DFT results

* ZrWC [P3m1]: PW91 (remark: doubtful: it includes the strain energy of another functional's geometry) ΔE_f -0.4 eV per atom
* NbTi5C2N2 [C2]: vdW-DF2 ΔE_f -1.1 eV per atom
* Bi2TiCoO6 [Fm-3m]: r²SCAN (remark: doubtful: it includes the strain energy of another functional's geometry) ΔE_f -1.6 eV per atom
* In5AlSb6 [P-4m2]: PBEsol ΔE_f -0.1 eV per atom
* o-HfO2 [Pca21]: LDA ΔE_f -4.0 eV per atom; vs experimental value: HfO2 (monoclinic, P21/c): formation enthalpy = -1144.7 kJ/mol, or -3.9547 eV/atom (298 K)
* SrCaHf2O6 [Cmmm]: r²SCAN (remark: doubtful) ΔE_f -3.6 eV per atom
* ordered ZrW0.5Mo0.5N2 [Cm]: WC (remark: doubtful: it includes the strain energy of another functional's geometry) ΔE_f -1.0 eV per atom
* Sc2InN3 [P-3m1]: PBEsol ΔE_f -1.3 eV per atom
* ordered Zr0.5Ti0.5N [P-3m1]: MACE-MPA-0 (machine-learned potential) ΔE_f -1.4 eV per atom
* MgCo6Ga6 [P6/mmm]: PBEsol ΔE_f -0.2 eV per atom
* Ge2BiSb3Se8 [R3m]: TPSS (remark: doubtful: it includes the strain energy of another functional's geometry) ΔE_f -0.3 eV per atom
* NbSiC2 [P63mc]: PW91 ΔE_f 0.1 eV per atom